crystal	symmetry	method	density [g/cm³]	energy above competing phases [meV/atom]	cohesive energy [eV/atom]	lab value
CrSiTe3	R-3	r2SCAN+rVV10	5.51	-62	3.54	density = 5.621 g/cm³ (hexagonal, calculated from X-ray cell)